{"formula": "clean a-HfO2 surface", "case": "reaction [C6H6N]* + Ru(tmm)(CO)3 → [C6H6N]Ru(tmm)(CO)2* + CO (Ru(tmm)(CO)3 = tricarbonyl(trimethylenemethane)ruthenium) at a full inhibitor layer of aniline (bound by aniline → C6H6N* + H*; 1.7 per nm²), A = 1.19 nm² per cell", "xc": "optB88-vdW//r²SCAN+rVV10", "remark": "not checked against measurements; one patch of a glass that a learned potential made", "energy change of reaction from isolated reactants to adsorbed products [eV]": 0.87, "ΔE, separated reactants → separated products [eV]": 0.83}
{"formula": "bare TiC(100)", "case": "reaction [C4H9S]* + Ru(tmm)(CO)3 → [C4H9S]Ru(tmm)(CO)2* + CO (Ru(tmm)(CO)3 = tricarbonyl(trimethylenemethane)ruthenium) at a full inhibitor layer of butanethiol (bound by BuSH → C4H9S* + H*; 2.5 per nm²), 1.21 nm² cell, gas at 10 Pa", "xc": "transition-state theory on r²SCAN+rVV10", "remark": "not checked against measurements; a spectator ligand has slipped on or left its metal; from a constrained structure, not a true saddle; with estimated vibrations", "log10(A / s⁻¹) for the reaction from the adsorbed state at 250 °C": 10.7, "log10 of the surface reaction rate constant relative to the adsorbed state, k in s⁻¹, T = 250 °C": -6.5}
{"formula": "bare TiN(100) surface", "case": "reaction NiCp2 → Ni(C5H5)* + C5H5* (NiCp2 = bis(cyclopentadienyl)nickel), A = 1.16 nm² per cell", "xc": "optB88-vdW//r²SCAN+rVV10", "remark": "r2SCAN+rVV10 missed its lab check on barriers; from a constrained structure, not a true saddle", "apparent activation energy relative to the separated reactants [eV]": -1.72}
{"formula": "amorphous MoO3 with an OH density of 4.1 nm⁻², as a model of native Mo oxide", "case": "reaction O-H* + MoCl5 → O-MoCl4* + HCl at a full inhibitor layer of acetic acid (bound by AcOH + OH* → C2H3O2* + H2O; 4.1 per nm²), less one molecule per cell,, at a gas pressure of 10 Pa, in a 1.46 nm² simulation cell", "xc": "transition-state theory on rev-vdW-DF2//r²SCAN+rVV10", "remark": "not checked against measurements; from a constrained structure, not a true saddle; one patch of a glass that a learned potential made; the products lie above the transition state; the reference layer relaxed to a lower form; with estimated vibrations", "Ea(from adsorbed state, 400 °C) in the Arrhenius rate law [eV]": 0.46, "log10 of the surface reaction rate constant relative to the adsorbed state, k in s⁻¹, T = 400 °C": 9.8}
{"formula": "methyl-functionalized amorphous SiO2 (model of SiOCH) with 2.8 Si-CH3/nm² and 1.4 OH/nm²", "case": "bis(hexafluoroacetylacetonato)copper adsorbed on a full inhibitor layer of (dimethylamino)trimethylsilane (bound by SiMe3(NMe2) + H* → SiC3H9* + C2H7N; 0.7 per nm²), A = 1.45 nm² per cell", "xc": "r²SCAN+rVV10", "remark": "crowded by its periodic images; one patch of a glass that a learned potential made; the slab may have a lower form", "minimum F(molecule)–H(inhibitor) distance [Å]": 2.33, "height of the precursor's Cu relative to the undisturbed layer's topmost non-H atom [Å]": -0.6, "total Bader charge of the adsorbed molecule [e]": -0.05}
{"formula": "bare C54 TiSi2(001) surface", "case": "tricarbonyl(trimethylenemethane)ruthenium adsorbed on a full inhibitor layer of bis(dimethylamino)dimethylsilane (bound by SiMe2(NMe2)2 → SiC4H12N* + C2H6N*; 1.3 per nm²), at a gas pressure of 10 Pa, in a 1.57 nm² simulation cell", "xc": "transition-state theory on rev-vdW-DF2//r²SCAN+rVV10", "remark": "not checked against measurements; the adsorbed molecule has taken so much charge that it has all but reacted; the slab has a lower form; with estimated vibrations", "log10 of the equilibrium fractional coverage of the molecular (non-dissociated) precursor state at 250 °C, ignoring its reactions": -2.0}
{"formula": "bare copper(111)", "case": "reaction C2F3O2* + H2 → CF3COOH + H* at a full inhibitor layer of CF3COOH (bound by CF3COOH → C2O2F3* + ½ H2; 6.1 per nm²), at a gas pressure of 10 Pa, in a 1.48 nm² simulation cell", "xc": "transition-state theory on r²SCAN+rVV10", "remark": "this method missed its lab check on layers' densities and losses", "log10 of the first-order rate constant for desorption of the gaseous product in s⁻¹ at 250 °C": 11.1, "lg of the reactive collision probability at the surface at 250 °C": -9.5}
{"formula": "bare ruthenium(10-10)", "case": "reaction MoCl5 → MoCl4* + Cl* at a full inhibitor layer of aniline (bound by aniline → C6H6N* + ½ H2; 3.3 per nm²), A = 0.92 nm² per cell", "xc": "rev-vdW-DF2//r²SCAN+rVV10", "remark": "not checked against measurements; its electronic state is in doubt; r2SCAN+rVV10's magnetism here may be an artefact; the adsorbed precursor is ionized, so this holds only at about one per cell; the inhibitors move aside, over an unknown barrier", "surface reaction barrier starting from the adsorbed state [eV]": 1.03}
{"formula": "bare tungsten(110)", "case": "H2O adsorbed on a full inhibitor layer of butanethiol (bound by BuSH → C4H9S* + ½ H2; 6.1 per nm²), A = 1.48 nm² per cell", "xc": "r²SCAN+rVV10", "remark": "includes a rearrangement of the surface", "difference in cell dipole moment, after minus before adsorption (positive if its positive end points outward) [e Å]": -0.13, "Δφ on adsorption [eV]": 0.17, "ΔZPE for adsorption [eV]": 0.09, "harmonic adsorption entropy at 250 °C and 1 bar [J/(mol K)]": -147}
{"formula": "hydroxylated w-ZnO(0001) with 5.6 bridging OH nm⁻²", "case": "reaction O-H* + RuCp2 → O-Ru(C5H5)* + CpH (RuCp2 = bis(cyclopentadienyl)ruthenium), A = 1.08 nm² per cell", "xc": "rev-vdW-DF2//r²SCAN+rVV10", "remark": "r2SCAN+rVV10 missed its lab check on barriers; the polar slab has an unscreened field", "surface reaction barrier starting from the adsorbed state [eV]": 1.78, "apparent activation energy relative to the separated reactants [eV]": 1.21}
{"formula": "amorphous Si3N4 film surface with NH2 and NH site densities of 4.3 and 4.3 nm⁻², respectively", "case": "tricarbonyl(trimethylenemethane)ruthenium adsorbed on a full inhibitor layer of 1,2-ethanedithiol (bound by ethanedithiol + NH2* → C2H5S2* + NH3; 3.4 per nm²), A = 1.16 nm² per cell", "xc": "rev-vdW-DF2//r²SCAN+rVV10", "remark": "not checked against measurements; one patch of a glass that a learned potential made; the reference layer relaxed to a lower form; the slab has a lower form", "adsorption energy for molecular (undissociated) adsorption, negative if favorable [eV]": -0.46}
{"formula": "a-Al2O3 (7.2 OH/nm²)", "case": "reaction O-H* + MoO2Cl2 → O-MoO2Cl* + HCl at a full inhibitor layer of (dimethylamino)dimethyl(octyl)silane (bound by SiMe2(nOct)(NMe2) + H* → SiC10H23* + C2H7N; 2.7 per nm²), less one molecule per cell,, at a gas pressure of 10 Pa, in a 1.11 nm² simulation cell", "xc": "transition-state theory on r²SCAN+rVV10", "remark": "not checked against measurements; from a constrained structure, not a true saddle; one patch of a glass that a learned potential made; the separated products may be too high; the slab has a lower form; the top may be a constrained point on the way into the layer; with estimated vibrations", "lg(r_net / s⁻¹) per site, competing pathways excluded, T = 250 °C": 1.8, "lg(r_net / s⁻¹) per site, competing pathways excluded, T = 400 °C": 1.2, "lg(r_net / s⁻¹) per site, competing pathways excluded, T = 550 °C": 0.6}
{"formula": "bare molybdenum(110)", "case": "reaction MoF6 → MoF4* + F* + F* at a full inhibitor layer of (dimethylamino)trimethylsilane (bound by SiMe3(NMe2) → SiC5H14N* + ½ H2; 2.0 per nm²), less one molecule per cell,, A = 1.54 nm² per cell", "xc": "optB88-vdW//r²SCAN+rVV10", "remark": "not checked against measurements; other bonds change too", "energy change of reaction from isolated reactants to adsorbed products [eV]": -5.44}
{"formula": "bare cobalt(0001)", "case": "reaction [C4H9O3P]H* + MoO2Cl2 → [C4H9O3P]MoOCl2(OH)* at a full inhibitor layer of butylphosphonic acid (bound by BuPO3H2 → PC4H10O3* + ½ H2; 5.4 per nm²), at a gas pressure of 10 Pa, in a 1.47 nm² simulation cell", "xc": "transition-state theory on r²SCAN+rVV10", "remark": "not checked against measurements; a higher saddle may lie on the way; an unconfirmed saddle; with estimated vibrations", "log10(A / s⁻¹) for the reaction from the adsorbed state at 400 °C": 12.4, "log10 of the surface reaction rate constant relative to the adsorbed state, k in s⁻¹, T = 400 °C": -0.8}
{"formula": "H-terminated Ge(100)-(2×1), one H per surface dimer atom", "case": "(tert-butyl)phosphine adsorbed, at a gas pressure of 10 Pa, in a 1.28 nm² simulation cell", "xc": "transition-state theory on ωB97M-V//r²SCAN+rVV10", "remark": "not checked against measurements", "log10 of the equilibrium fractional coverage of the molecular (non-dissociated) precursor state at 250 °C, ignoring its reactions": -8.6}